r2SCAN meta-GGA predicts that neutral antisite vanadium on the molybdenum sublattice in a sheet of MoVS4 (36-site supercell) has a density of states within about 0.4 eV of the Fermi level of 0.524 states/eV per atom.
r2SCAN meta-GGA gives a nickel atom occupying a palladium lattice site (site 3 of 3) in Pd5Zn6 in C2/m (1 of 15 replaced) a density of states within about 0.4 eV of the Fermi level of 0.298 states/eV per atom.
MS-PBEl predicts that an yttrium atom occupying a hafnium lattice site in ScHfP2 in I4_1/amd (1 of 8 replaced) has a density of states within about 0.4 eV of the Fermi level of 0.289 states/eV per atom.
DFT (PBEsol) predicts that a cerium atom occupying a gadolinium lattice site in Gd2BiO2 in I4/mmm (10% Ce doping) has a density of states within about 0.4 eV of the Fermi level of 0.629 states/eV per atom, a net spin moment of the cell of 62.89 μB and a largest spin moment on one atom of 6.752 μB.
DFT-LDA predicts that an oxygen atom occupying a nitrogen lattice site (site 3 of 6) in Ta3Nb4CN6 in I4mm (16.7% O doping) has a density of states within about 0.4 eV of the Fermi level of 0.392 states/eV per atom.
HISS gives a gallium atom occupying a platinum lattice site (site 1 of 2) in TiPt4Se10 in P-3m1 (1 of 12 replaced) a density of states within about 0.4 eV of the Fermi level of 0.117 states/eV per atom.
DFT (PBEsol) gives Pd2Cu2Sn in C2/m a density of states within about 0.4 eV of the Fermi level of 0.396 states/eV per atom.
r2SCAN meta-GGA predicts that a tin atom occupying a tungsten lattice site in WAlO4 in Cmmm (1 of 4 replaced) has a density of states within about 0.4 eV of the Fermi level of 0.006 states/eV per atom.